First-principles data

Q³ α-cristobalite SiO2(101) surface (4.9 SiOH nm⁻²), band of the O-H stretch of weakly hydrogen-bonded OH bonded to Si (one mode per cell) at the reacting site before the step O-Ru(EtCp)* + N2H4 → O-Ru(NHNH2)* + EtCpH (earlier: Ru(EtCp)(dmpd) binds at O-H and loses dmpd as Hdmpd; dmpd = 2,4-dimethylpentadienyl), slab model with a cell area of 1.6 nm²; rev-vdW-DF2 (remark: such values missed their lab check in r2SCAN+rVV10); harmonic frequency: 3521 cm⁻¹